Relaxed structures from a DFT study of these cases:
- a 2-atom Sn cluster on Pt(111)
- a single Sn adatom on Pt(111)
- a 3-atom Sn cluster on Pt(111)
- a 4-atom Sn cluster on Pt(111)
- a 5-atom Sn cluster on Pt(111)
- a 6-atom Sn cluster on Pt(111)

They can include metastable forms and reference structures, such as a clean host or a free molecule. Learned potentials proposed many of the starting structures, and made any amorphous part.

A slab (Pt64Sn3, net moment 0.6 μB), relaxed in PBEsol with the first 32 atoms held:
67
Lattice="11.0829 0 0 5.5415 9.5981 0 0 0 25.2529" pbc="T T F"
Pt 1.386 0.799 1.996
Pt 4.156 0.799 1.996
Pt 6.927 0.799 1.996
Pt 9.698 0.799 1.996
Pt 2.771 3.199 1.996
Pt 5.542 3.199 1.996
Pt 8.312 3.199 1.996
Pt 11.083 3.199 1.996
Pt 4.156 5.599 1.996
Pt 6.927 5.599 1.996
Pt 9.698 5.599 1.996
Pt 12.469 5.599 1.996
Pt 5.542 7.998 1.996
Pt 8.312 7.998 1.996
Pt 11.083 7.998 1.996
Pt 13.853 7.998 1.996
Pt 2.771 1.6 4.258
Pt 5.542 1.6 4.258
Pt 8.312 1.6 4.258
Pt 11.083 1.6 4.258
Pt 4.156 4 4.258
Pt 6.927 4 4.258
Pt 9.698 4 4.258
Pt 12.469 4 4.258
Pt 5.542 6.399 4.258
Pt 8.312 6.399 4.258
Pt 11.083 6.399 4.258
Pt 13.853 6.399 4.258
Pt 6.927 8.799 4.258
Pt 9.698 8.799 4.258
Pt 12.469 8.799 4.258
Pt 15.239 8.799 4.258
Pt 8.314 0 6.491
Pt 1.389 2.401 6.487
Pt 4.159 2.401 6.503
Pt 6.917 2.408 6.513
Pt 9.696 2.399 6.491
Pt 2.772 4.8 6.502
Pt 5.538 4.797 6.519
Pt 8.314 4.8 6.523
Pt 11.07 4.805 6.505
Pt 4.16 7.186 6.511
Pt 6.93 7.198 6.523
Pt 9.691 7.194 6.522
Pt 12.467 7.198 6.496
Pt 5.541 9.595 6.492
Pt 8.312 9.585 6.502
Pt 11.082 9.596 6.496
Pt 1.38 0.815 8.768
Pt 4.151 0.797 8.771
Pt 6.94 0.778 8.772
Pt 9.701 0.799 8.773
Pt 5.548 3.117 8.831
Pt 2.758 3.19 8.774
Pt 8.334 3.158 8.775
Pt 11.095 3.183 8.769
Pt 4.09 5.643 8.828
Pt 6.925 5.596 8.793
Pt 9.766 5.558 8.841
Pt 12.466 5.592 8.771
Pt 5.519 8.032 8.78
Pt 11.102 8.007 8.776
Pt 13.844 8.017 8.772
Pt 8.313 8.075 8.836
Sn 5.438 4.735 10.857
Sn 8.396 6.446 10.862
Sn 6.801 5.786 13.156

A slab (Pt64Sn4), relaxed in r2SCAN+rVV10 with the first 32 atoms held:
68
Lattice="11.1036 0 0 5.5518 9.616 0 0 0 25.3" pbc="T T F"
Pt 1.388 0.801 2
Pt 4.164 0.801 2
Pt 6.94 0.801 2
Pt 9.716 0.801 2
Pt 2.776 3.205 2
Pt 5.552 3.205 2
Pt 8.328 3.205 2
Pt 11.104 3.205 2
Pt 4.164 5.609 2
Pt 6.94 5.609 2
Pt 9.716 5.609 2
Pt 12.492 5.609 2
Pt 5.552 8.013 2
Pt 8.328 8.013 2
Pt 11.104 8.013 2
Pt 13.879 8.013 2
Pt 2.776 1.603 4.266
Pt 5.552 1.603 4.266
Pt 8.328 1.603 4.266
Pt 11.104 1.603 4.266
Pt 4.164 4.007 4.266
Pt 6.94 4.007 4.266
Pt 9.716 4.007 4.266
Pt 12.492 4.007 4.266
Pt 5.552 6.411 4.266
Pt 8.328 6.411 4.266
Pt 11.104 6.411 4.266
Pt 13.879 6.411 4.266
Pt 6.94 8.815 4.266
Pt 9.716 8.815 4.266
Pt 12.492 8.815 4.266
Pt 15.267 8.815 4.266
Pt 1.391 2.41 6.513
Pt 4.162 2.41 6.509
Pt 6.942 2.409 6.506
Pt 9.72 2.4 6.512
Pt 11.103 4.806 6.546
Pt 12.496 7.2 6.521
Pt 5.554 9.599 6.518
Pt 8.326 9.602 6.499
Pt 11.103 9.606 6.499
Pt 13.885 9.606 6.512
Pt 2.793 4.821 6.552
Pt 5.558 4.816 6.564
Pt 8.33 4.813 6.568
Pt 4.173 7.198 6.559
Pt 6.94 7.194 6.559
Pt 9.713 7.19 6.55
Pt 1.408 0.803 8.796
Pt 4.153 0.791 8.792
Pt 6.933 0.793 8.795
Pt 9.713 0.795 8.813
Pt 5.549 3.113 8.819
Pt 8.332 3.146 8.801
Pt 11.104 3.121 8.848
Pt 2.776 3.183 8.817
Pt 11.106 8.038 8.803
Pt 8.344 8.074 8.848
Pt 13.814 8.052 8.834
Pt 4.144 5.612 8.949
Pt 6.947 5.582 8.936
Pt 9.731 5.589 8.936
Pt 12.518 5.628 8.853
Pt 5.591 8.058 8.865
Sn 5.514 4.499 10.993
Sn 11.317 4.635 10.955
Sn 8.347 6.619 10.998
Sn 15.203 7.559 10.961

A slab (Pt64Sn4), relaxed in r2SCAN+rVV10 with the first 32 atoms held:
68
Lattice="11.1036 0 0 5.5518 9.616 0 0 0 25.3" pbc="T T F"
Pt 1.388 0.801 2
Pt 4.164 0.801 2
Pt 6.94 0.801 2
Pt 9.716 0.801 2
Pt 2.776 3.205 2
Pt 5.552 3.205 2
Pt 8.328 3.205 2
Pt 11.104 3.205 2
Pt 4.164 5.609 2
Pt 6.94 5.609 2
Pt 9.716 5.609 2
Pt 12.492 5.609 2
Pt 5.552 8.013 2
Pt 8.328 8.013 2
Pt 11.104 8.013 2
Pt 13.879 8.013 2
Pt 2.776 1.603 4.266
Pt 5.552 1.603 4.266
Pt 8.328 1.603 4.266
Pt 11.104 1.603 4.266
Pt 4.164 4.007 4.266
Pt 6.94 4.007 4.266
Pt 9.716 4.007 4.266
Pt 12.492 4.007 4.266
Pt 5.552 6.411 4.266
Pt 8.328 6.411 4.266
Pt 11.104 6.411 4.266
Pt 13.879 6.411 4.266
Pt 6.94 8.815 4.266
Pt 9.716 8.815 4.266
Pt 12.492 8.815 4.266
Pt 15.267 8.815 4.266
Pt 5.551 0.007 6.496
Pt 4.156 2.411 6.537
Pt 6.962 2.412 6.522
Pt 9.722 2.401 6.546
Pt 5.542 4.809 6.53
Pt 8.336 4.792 6.533
Pt 4.156 7.194 6.518
Pt 6.944 7.199 6.509
Pt 9.724 7.192 6.502
Pt 12.493 7.202 6.51
Pt 5.561 9.614 6.513
Pt 8.326 9.615 6.51
Pt 13.885 9.603 6.505
Pt 1.393 2.409 6.555
Pt 2.772 4.789 6.561
Pt 11.108 4.791 6.551
Pt 1.395 0.671 8.811
Pt 9.698 0.74 8.801
Pt 4.191 0.78 8.804
Pt 6.937 0.775 8.8
Pt 5.58 3.168 8.805
Pt 6.952 5.598 8.818
Pt 9.699 5.676 8.848
Pt 12.441 5.657 8.832
Pt 5.553 7.981 8.796
Pt 8.349 7.988 8.793
Pt 11.1 8.033 8.793
Pt 13.871 8.016 8.817
Pt 8.286 3.149 8.895
Pt 2.833 3.201 8.941
Pt 11.103 3.177 8.875
Pt 4.248 5.629 8.857
Sn 1.408 2.088 10.912
Sn 9.617 4.125 10.923
Sn 13.896 5.13 10.923
Sn 11.888 4.091 12.923

A slab (Pt64Sn4), relaxed in r2SCAN+rVV10 with the first 32 atoms held:
68
Lattice="11.1036 0 0 5.5518 9.616 0 0 0 25.3" pbc="T T F"
Pt 1.388 0.801 2
Pt 4.164 0.801 2
Pt 6.94 0.801 2
Pt 9.716 0.801 2
Pt 2.776 3.205 2
Pt 5.552 3.205 2
Pt 8.328 3.205 2
Pt 11.104 3.205 2
Pt 4.164 5.609 2
Pt 6.94 5.609 2
Pt 9.716 5.609 2
Pt 12.492 5.609 2
Pt 5.552 8.013 2
Pt 8.328 8.013 2
Pt 11.104 8.013 2
Pt 13.879 8.013 2
Pt 2.776 1.603 4.266
Pt 5.552 1.603 4.266
Pt 8.328 1.603 4.266
Pt 11.104 1.603 4.266
Pt 4.164 4.007 4.266
Pt 6.94 4.007 4.266
Pt 9.716 4.007 4.266
Pt 12.492 4.007 4.266
Pt 5.552 6.411 4.266
Pt 8.328 6.411 4.266
Pt 11.104 6.411 4.266
Pt 13.879 6.411 4.266
Pt 6.94 8.815 4.266
Pt 9.716 8.815 4.266
Pt 12.492 8.815 4.266
Pt 15.267 8.815 4.266
Pt 2.771 0.004 6.511
Pt 8.319 0.004 6.536
Pt 4.156 2.403 6.503
Pt 6.935 2.397 6.504
Pt 9.714 2.415 6.507
Pt 12.479 2.414 6.507
Pt 5.549 4.818 6.503
Pt 8.333 4.839 6.509
Pt 11.099 4.824 6.531
Pt 13.876 4.821 6.515
Pt 6.923 7.23 6.526
Pt 15.254 7.222 6.544
Pt 11.101 9.599 6.549
Pt 16.645 9.609 6.53
Pt 9.727 7.225 6.552
Pt 12.489 7.221 6.576
Pt 1.38 0.835 8.803
Pt 4.124 0.827 8.807
Pt 6.919 0.935 8.827
Pt 9.725 0.86 8.798
Pt 2.759 3.19 8.797
Pt 5.532 3.226 8.793
Pt 8.306 3.239 8.788
Pt 11.09 3.204 8.823
Pt 4.157 5.531 8.832
Pt 6.909 5.618 8.807
Pt 12.528 5.568 8.838
Pt 8.295 8.042 8.812
Pt 9.619 5.584 8.854
Pt 13.877 8.044 8.872
Pt 5.585 8.07 8.877
Pt 11.031 8.028 8.95
Sn 11.06 6.097 10.926
Sn 4.275 7.083 10.909
Sn 12.485 9.112 10.919
Sn 13.115 7.085 12.905

A slab (Pt64Sn4), relaxed in RPBE with the first 32 atoms held:
68
Lattice="11.2939 0 0 5.6469 9.7808 0 0 0 25.7336" pbc="T T F"
Pt 1.412 0.815 2.034
Pt 4.235 0.815 2.034
Pt 7.059 0.815 2.034
Pt 9.883 0.815 2.034
Pt 2.824 3.26 2.034
Pt 5.647 3.26 2.034
Pt 8.471 3.26 2.034
Pt 11.294 3.26 2.034
Pt 4.235 5.705 2.034
Pt 7.059 5.705 2.034
Pt 9.883 5.705 2.034
Pt 12.706 5.705 2.034
Pt 5.647 8.15 2.034
Pt 8.471 8.15 2.034
Pt 11.294 8.15 2.034
Pt 14.117 8.15 2.034
Pt 2.824 1.631 4.339
Pt 5.647 1.631 4.339
Pt 8.471 1.631 4.339
Pt 11.294 1.631 4.339
Pt 4.235 4.076 4.339
Pt 7.059 4.076 4.339
Pt 9.883 4.076 4.339
Pt 12.706 4.076 4.339
Pt 5.647 6.521 4.339
Pt 8.471 6.521 4.339
Pt 11.294 6.521 4.339
Pt 14.117 6.521 4.339
Pt 7.059 8.966 4.339
Pt 9.883 8.966 4.339
Pt 12.706 8.966 4.339
Pt 15.529 8.966 4.339
Pt 9.887 2.441 6.624
Pt 1.415 2.451 6.625
Pt 4.234 2.451 6.62
Pt 7.061 2.451 6.617
Pt 12.711 7.323 6.632
Pt 5.649 9.763 6.629
Pt 8.469 9.766 6.61
Pt 11.293 9.771 6.61
Pt 14.123 9.771 6.624
Pt 2.841 4.903 6.664
Pt 5.653 4.898 6.676
Pt 8.473 4.896 6.681
Pt 11.293 4.889 6.659
Pt 4.245 7.322 6.672
Pt 7.059 7.317 6.672
Pt 9.88 7.313 6.662
Pt 1.432 0.817 8.946
Pt 4.224 0.804 8.942
Pt 7.052 0.806 8.946
Pt 9.879 0.808 8.964
Pt 2.824 3.238 8.968
Pt 5.644 3.166 8.97
Pt 8.475 3.2 8.952
Pt 11.294 3.175 9
Pt 12.732 5.724 9.004
Pt 5.686 8.196 9.017
Pt 8.487 8.212 9
Pt 11.296 8.175 8.954
Pt 14.051 8.19 8.985
Pt 4.215 5.708 9.103
Pt 7.066 5.678 9.089
Pt 9.898 5.685 9.089
Sn 11.511 4.714 11.142
Sn 15.464 7.689 11.149
Sn 5.609 4.576 11.181
Sn 8.49 6.732 11.187

A slab (Pt64Sn4), relaxed in PBEsol with the first 32 atoms held:
68
Lattice="11.0829 0 0 5.5415 9.5981 0 0 0 25.2529" pbc="T T F"
Pt 1.386 0.799 1.996
Pt 4.156 0.799 1.996
Pt 6.927 0.799 1.996
Pt 9.698 0.799 1.996
Pt 2.771 3.199 1.996
Pt 5.542 3.199 1.996
Pt 8.312 3.199 1.996
Pt 11.083 3.199 1.996
Pt 4.156 5.599 1.996
Pt 6.927 5.599 1.996
Pt 9.698 5.599 1.996
Pt 12.469 5.599 1.996
Pt 5.542 7.998 1.996
Pt 8.312 7.998 1.996
Pt 11.083 7.998 1.996
Pt 13.853 7.998 1.996
Pt 2.771 1.6 4.258
Pt 5.542 1.6 4.258
Pt 8.312 1.6 4.258
Pt 11.083 1.6 4.258
Pt 4.156 4 4.258
Pt 6.927 4 4.258
Pt 9.698 4 4.258
Pt 12.469 4 4.258
Pt 5.542 6.399 4.258
Pt 8.312 6.399 4.258
Pt 11.083 6.399 4.258
Pt 13.853 6.399 4.258
Pt 6.927 8.799 4.258
Pt 9.698 8.799 4.258
Pt 12.469 8.799 4.258
Pt 15.239 8.799 4.258
Pt 4.151 2.402 6.497
Pt 6.925 2.402 6.496
Pt 9.699 2.395 6.501
Pt 12.469 2.403 6.5
Pt 2.779 4.807 6.529
Pt 5.539 4.802 6.533
Pt 8.314 4.798 6.538
Pt 11.084 4.795 6.524
Pt 4.16 7.19 6.537
Pt 6.926 7.186 6.533
Pt 9.695 7.184 6.529
Pt 12.469 7.19 6.508
Pt 5.541 9.589 6.504
Pt 8.309 9.589 6.489
Pt 11.081 9.593 6.489
Pt 13.855 9.592 6.5
Pt 1.4 0.804 8.774
Pt 4.144 0.792 8.772
Pt 6.916 0.793 8.777
Pt 9.689 0.792 8.79
Pt 5.533 3.112 8.799
Pt 8.309 3.145 8.78
Pt 11.078 3.12 8.821
Pt 2.764 3.177 8.793
Pt 12.489 5.62 8.823
Pt 5.579 8.043 8.826
Pt 11.079 8.025 8.781
Pt 13.788 8.038 8.809
Pt 8.325 8.059 8.826
Pt 4.127 5.593 8.885
Pt 6.926 5.579 8.857
Pt 9.704 5.587 8.867
Sn 11.248 4.66 10.925
Sn 15.19 7.498 10.93
Sn 5.521 4.541 10.962
Sn 8.309 6.555 10.965

A slab (Pt64Sn4), relaxed in RPBE with the first 32 atoms held:
68
Lattice="11.2939 0 0 5.6469 9.7808 0 0 0 25.7336" pbc="T T F"
Pt 1.412 0.815 2.034
Pt 4.235 0.815 2.034
Pt 7.059 0.815 2.034
Pt 9.883 0.815 2.034
Pt 2.824 3.26 2.034
Pt 5.647 3.26 2.034
Pt 8.471 3.26 2.034
Pt 11.294 3.26 2.034
Pt 4.235 5.705 2.034
Pt 7.059 5.705 2.034
Pt 9.883 5.705 2.034
Pt 12.706 5.705 2.034
Pt 5.647 8.15 2.034
Pt 8.471 8.15 2.034
Pt 11.294 8.15 2.034
Pt 14.117 8.15 2.034
Pt 2.824 1.631 4.339
Pt 5.647 1.631 4.339
Pt 8.471 1.631 4.339
Pt 11.294 1.631 4.339
Pt 4.235 4.076 4.339
Pt 7.059 4.076 4.339
Pt 9.883 4.076 4.339
Pt 12.706 4.076 4.339
Pt 5.647 6.521 4.339
Pt 8.471 6.521 4.339
Pt 11.294 6.521 4.339
Pt 14.117 6.521 4.339
Pt 7.059 8.966 4.339
Pt 9.883 8.966 4.339
Pt 12.706 8.966 4.339
Pt 15.529 8.966 4.339
Pt 0.01 0.002 6.62
Pt 2.821 0.003 6.617
Pt 5.645 0.007 6.6
Pt 4.225 2.455 6.644
Pt 7.081 2.455 6.627
Pt 5.636 4.891 6.636
Pt 8.48 4.874 6.638
Pt 4.227 7.317 6.623
Pt 7.063 7.324 6.613
Pt 9.891 7.315 6.607
Pt 12.708 7.323 6.617
Pt 14.123 9.77 6.609
Pt 9.891 2.445 6.653
Pt 1.418 2.453 6.663
Pt 2.818 4.871 6.668
Pt 11.3 4.871 6.661
Pt 4.266 0.795 8.942
Pt 7.057 0.791 8.939
Pt 9.862 0.752 8.941
Pt 5.678 3.226 8.944
Pt 5.649 8.119 8.931
Pt 8.494 8.128 8.929
Pt 11.292 8.173 8.93
Pt 1.419 0.684 8.96
Pt 8.428 3.206 9.043
Pt 11.291 3.233 9.032
Pt 4.32 5.726 9.005
Pt 7.072 5.699 8.954
Pt 9.864 5.775 8.996
Pt 12.652 5.756 8.985
Pt 14.11 8.155 8.954
Pt 2.884 3.256 9.094
Sn 1.435 2.124 11.104
Sn 9.782 4.203 11.116
Sn 14.135 5.219 11.116
Sn 12.095 4.151 13.176

A slab (Pt64Sn4), relaxed in PBEsol with the first 32 atoms held:
68
Lattice="11.0829 0 0 5.5415 9.5981 0 0 0 25.2529" pbc="T T F"
Pt 1.386 0.799 1.996
Pt 4.156 0.799 1.996
Pt 6.927 0.799 1.996
Pt 9.698 0.799 1.996
Pt 2.771 3.199 1.996
Pt 5.542 3.199 1.996
Pt 8.312 3.199 1.996
Pt 11.083 3.199 1.996
Pt 4.156 5.599 1.996
Pt 6.927 5.599 1.996
Pt 9.698 5.599 1.996
Pt 12.469 5.599 1.996
Pt 5.542 7.998 1.996
Pt 8.312 7.998 1.996
Pt 11.083 7.998 1.996
Pt 13.853 7.998 1.996
Pt 2.771 1.6 4.258
Pt 5.542 1.6 4.258
Pt 8.312 1.6 4.258
Pt 11.083 1.6 4.258
Pt 4.156 4 4.258
Pt 6.927 4 4.258
Pt 9.698 4 4.258
Pt 12.469 4 4.258
Pt 5.542 6.399 4.258
Pt 8.312 6.399 4.258
Pt 11.083 6.399 4.258
Pt 13.853 6.399 4.258
Pt 6.927 8.799 4.258
Pt 9.698 8.799 4.258
Pt 12.469 8.799 4.258
Pt 15.239 8.799 4.258
Pt 0.006 0 6.498
Pt 2.77 0.001 6.495
Pt 5.541 0.007 6.483
Pt 1.392 2.404 6.534
Pt 4.149 2.408 6.519
Pt 6.944 2.406 6.504
Pt 9.702 2.396 6.527
Pt 2.768 4.785 6.54
Pt 5.535 4.8 6.513
Pt 8.319 4.784 6.515
Pt 11.086 4.784 6.529
Pt 4.15 7.185 6.502
Pt 6.931 7.189 6.495
Pt 9.705 7.185 6.486
Pt 12.471 7.193 6.495
Pt 13.857 9.589 6.493
Pt 1.391 0.679 8.782
Pt 9.681 0.746 8.778
Pt 4.181 0.784 8.776
Pt 6.925 0.779 8.773
Pt 5.568 3.171 8.777
Pt 11.081 3.178 8.837
Pt 4.237 5.622 8.824
Pt 6.94 5.594 8.789
Pt 12.414 5.647 8.8
Pt 9.679 5.668 8.811
Pt 5.544 7.972 8.768
Pt 8.332 7.981 8.764
Pt 11.08 8.023 8.764
Pt 13.848 8.001 8.789
Pt 2.827 3.197 8.899
Pt 8.271 3.15 8.856
Sn 1.402 2.098 10.89
Sn 9.604 4.12 10.898
Sn 13.868 5.116 10.899
Sn 11.859 4.102 12.888

A slab (Pt64Sn5), relaxed in r2SCAN+rVV10 with the first 32 atoms held:
69
Lattice="11.1036 0 0 5.5518 9.616 0 0 0 25.3" pbc="T T F"
Pt 1.388 0.801 2
Pt 4.164 0.801 2
Pt 6.94 0.801 2
Pt 9.716 0.801 2
Pt 2.776 3.205 2
Pt 5.552 3.205 2
Pt 8.328 3.205 2
Pt 11.104 3.205 2
Pt 4.164 5.609 2
Pt 6.94 5.609 2
Pt 9.716 5.609 2
Pt 12.492 5.609 2
Pt 5.552 8.013 2
Pt 8.328 8.013 2
Pt 11.104 8.013 2
Pt 13.879 8.013 2
Pt 2.776 1.603 4.266
Pt 5.552 1.603 4.266
Pt 8.328 1.603 4.266
Pt 11.104 1.603 4.266
Pt 4.164 4.007 4.266
Pt 6.94 4.007 4.266
Pt 9.716 4.007 4.266
Pt 12.492 4.007 4.266
Pt 5.552 6.411 4.266
Pt 8.328 6.411 4.266
Pt 11.104 6.411 4.266
Pt 13.879 6.411 4.266
Pt 6.94 8.815 4.266
Pt 9.716 8.815 4.266
Pt 12.492 8.815 4.266
Pt 15.267 8.815 4.266
Pt 5.554 0.002 6.533
Pt 8.317 0.01 6.512
Pt 4.164 2.402 6.543
Pt 12.47 2.415 6.531
Pt 2.778 4.807 6.514
Pt 5.569 4.791 6.548
Pt 4.166 7.198 6.505
Pt 6.95 7.199 6.543
Pt 12.486 7.207 6.508
Pt 8.33 9.614 6.495
Pt 16.646 9.612 6.503
Pt 6.937 2.409 6.564
Pt 9.708 2.411 6.553
Pt 8.33 4.811 6.571
Pt 11.087 4.801 6.558
Pt 9.717 7.199 6.553
Pt 9.729 0.712 8.83
Pt 1.396 0.779 8.788
Pt 2.752 3.19 8.811
Pt 4.131 5.631 8.822
Pt 12.545 5.643 8.81
Pt 5.546 8.015 8.798
Pt 11.131 8.015 8.82
Pt 13.886 8.013 8.79
Pt 8.324 8.063 8.843
Pt 4.11 0.771 8.851
Pt 6.978 0.756 8.878
Pt 5.533 3.169 8.918
Pt 8.306 3.206 8.871
Pt 11.119 3.154 8.932
Pt 6.933 5.61 8.926
Pt 9.741 5.612 8.934
Sn 5.508 1.352 10.965
Sn 9.51 2.152 10.965
Sn 5.336 4.872 10.99
Sn 11.399 4.879 10.99
Sn 8.342 6.619 10.997

A slab (Pt64Sn5), relaxed in r2SCAN+rVV10 with the first 32 atoms held:
69
Lattice="11.1036 0 0 5.5518 9.616 0 0 0 25.3" pbc="T T F"
Pt 1.388 0.801 2
Pt 4.164 0.801 2
Pt 6.94 0.801 2
Pt 9.716 0.801 2
Pt 2.776 3.205 2
Pt 5.552 3.205 2
Pt 8.328 3.205 2
Pt 11.104 3.205 2
Pt 4.164 5.609 2
Pt 6.94 5.609 2
Pt 9.716 5.609 2
Pt 12.492 5.609 2
Pt 5.552 8.013 2
Pt 8.328 8.013 2
Pt 11.104 8.013 2
Pt 13.879 8.013 2
Pt 2.776 1.603 4.266
Pt 5.552 1.603 4.266
Pt 8.328 1.603 4.266
Pt 11.104 1.603 4.266
Pt 4.164 4.007 4.266
Pt 6.94 4.007 4.266
Pt 9.716 4.007 4.266
Pt 12.492 4.007 4.266
Pt 5.552 6.411 4.266
Pt 8.328 6.411 4.266
Pt 11.104 6.411 4.266
Pt 13.879 6.411 4.266
Pt 6.94 8.815 4.266
Pt 9.716 8.815 4.266
Pt 12.492 8.815 4.266
Pt 15.267 8.815 4.266
Pt 0.014 0.009 6.541
Pt 8.318 0.009 6.51
Pt 1.383 2.392 6.544
Pt 4.161 2.399 6.542
Pt 6.938 2.404 6.522
Pt 9.71 2.412 6.516
Pt 5.557 4.813 6.515
Pt 8.328 4.821 6.549
Pt 13.867 4.808 6.491
Pt 6.947 7.22 6.541
Pt 12.471 7.218 6.541
Pt 15.264 7.224 6.495
Pt 2.778 0.004 6.581
Pt 11.088 4.813 6.551
Pt 9.714 7.212 6.566
Pt 11.082 9.612 6.554
Pt 6.981 0.821 8.83
Pt 9.702 0.801 8.807
Pt 5.553 3.235 8.814
Pt 8.329 3.159 8.843
Pt 11.09 3.182 8.817
Pt 2.778 3.281 8.823
Pt 4.139 5.623 8.786
Pt 12.532 5.594 8.84
Pt 5.472 7.993 8.836
Pt 13.887 8.022 8.797
Pt 1.334 0.802 8.949
Pt 4.153 0.836 8.927
Pt 6.868 5.629 8.861
Pt 9.689 5.589 8.93
Pt 8.328 8.007 8.873
Pt 11.1 8.008 8.927
Sn 5.73 0.128 10.996
Sn 2.718 1.898 10.998
Sn 8.097 4.658 10.962
Sn 11.256 6.264 10.998
Sn 6.825 8.53 10.976

A slab (Pt64Sn5), relaxed in r2SCAN+rVV10 with the first 32 atoms held:
69
Lattice="11.1036 0 0 5.5518 9.616 0 0 0 25.3" pbc="T T F"
Pt 1.388 0.801 2
Pt 4.164 0.801 2
Pt 6.94 0.801 2
Pt 9.716 0.801 2
Pt 2.776 3.205 2
Pt 5.552 3.205 2
Pt 8.328 3.205 2
Pt 11.104 3.205 2
Pt 4.164 5.609 2
Pt 6.94 5.609 2
Pt 9.716 5.609 2
Pt 12.492 5.609 2
Pt 5.552 8.013 2
Pt 8.328 8.013 2
Pt 11.104 8.013 2
Pt 13.879 8.013 2
Pt 2.776 1.603 4.266
Pt 5.552 1.603 4.266
Pt 8.328 1.603 4.266
Pt 11.104 1.603 4.266
Pt 4.164 4.007 4.266
Pt 6.94 4.007 4.266
Pt 9.716 4.007 4.266
Pt 12.492 4.007 4.266
Pt 5.552 6.411 4.266
Pt 8.328 6.411 4.266
Pt 11.104 6.411 4.266
Pt 13.879 6.411 4.266
Pt 6.94 8.815 4.266
Pt 9.716 8.815 4.266
Pt 12.492 8.815 4.266
Pt 15.267 8.815 4.266
Pt 2.778 0 6.513
Pt 5.55 0.011 6.545
Pt 8.313 0.006 6.544
Pt 11.099 0.005 6.497
Pt 4.152 2.411 6.549
Pt 9.704 2.408 6.541
Pt 12.496 2.417 6.545
Pt 5.551 4.801 6.541
Pt 11.097 4.805 6.545
Pt 6.942 7.201 6.514
Pt 9.718 7.204 6.528
Pt 12.482 7.208 6.514
Pt 15.258 7.204 6.503
Pt 6.942 2.398 6.555
Pt 2.774 4.803 6.567
Pt 8.322 4.794 6.555
Pt 1.374 0.766 8.805
Pt 9.76 0.756 8.841
Pt 5.556 3.187 8.836
Pt 11.08 3.164 8.844
Pt 5.546 8.026 8.79
Pt 8.305 8.023 8.812
Pt 11.105 7.977 8.84
Pt 13.887 7.997 8.8
Pt 4.089 0.809 8.854
Pt 6.925 0.783 8.929
Pt 8.319 3.21 8.933
Pt 9.731 5.639 8.862
Pt 4.165 5.671 8.867
Pt 6.898 5.658 8.863
Pt 12.494 5.653 8.865
Pt 2.759 3.19 8.96
Sn 8.498 1.476 10.997
Sn 4.414 4.135 10.977
Sn 12.236 4.108 10.976
Sn 8.309 5.032 10.975
Sn 10.88 9.487 10.958

A slab (Pt64Sn5), relaxed in r2SCAN+rVV10 with the first 32 atoms held:
69
Lattice="11.1036 0 0 5.5518 9.616 0 0 0 25.3" pbc="T T F"
Pt 1.388 0.801 2
Pt 4.164 0.801 2
Pt 6.94 0.801 2
Pt 9.716 0.801 2
Pt 2.776 3.205 2
Pt 5.552 3.205 2
Pt 8.328 3.205 2
Pt 11.104 3.205 2
Pt 4.164 5.609 2
Pt 6.94 5.609 2
Pt 9.716 5.609 2
Pt 12.492 5.609 2
Pt 5.552 8.013 2
Pt 8.328 8.013 2
Pt 11.104 8.013 2
Pt 13.879 8.013 2
Pt 2.776 1.603 4.266
Pt 5.552 1.603 4.266
Pt 8.328 1.603 4.266
Pt 11.104 1.603 4.266
Pt 4.164 4.007 4.266
Pt 6.94 4.007 4.266
Pt 9.716 4.007 4.266
Pt 12.492 4.007 4.266
Pt 5.552 6.411 4.266
Pt 8.328 6.411 4.266
Pt 11.104 6.411 4.266
Pt 13.879 6.411 4.266
Pt 6.94 8.815 4.266
Pt 9.716 8.815 4.266
Pt 12.492 8.815 4.266
Pt 15.267 8.815 4.266
Pt 2.774 0.01 6.504
Pt 5.555 0.024 6.499
Pt 8.332 0 6.539
Pt 11.105 0.011 6.51
Pt 4.155 2.422 6.537
Pt 5.542 4.816 6.525
Pt 8.333 4.782 6.539
Pt 11.103 4.798 6.546
Pt 6.941 7.204 6.502
Pt 9.723 7.202 6.494
Pt 12.495 7.218 6.513
Pt 15.255 7.208 6.521
Pt 6.965 2.416 6.557
Pt 9.718 2.403 6.573
Pt 12.494 2.418 6.554
Pt 2.771 4.8 6.556
Pt 1.397 0.688 8.806
Pt 4.171 0.801 8.806
Pt 5.565 3.21 8.811
Pt 6.95 5.621 8.814
Pt 9.686 5.71 8.826
Pt 12.432 5.674 8.821
Pt 5.563 7.997 8.793
Pt 8.337 8.011 8.791
Pt 13.872 8.011 8.846
Pt 11.082 8.053 8.788
Pt 9.746 0.745 8.866
Pt 6.881 0.775 8.854
Pt 2.833 3.23 8.937
Pt 11.126 3.2 8.88
Pt 4.25 5.653 8.853
Pt 8.301 3.212 8.98
Sn 1.448 2.1 10.917
Sn 13.887 5.174 10.917
Sn 8.278 1.287 10.974
Sn 9.81 4.293 10.96
Sn 12.017 4.067 12.996
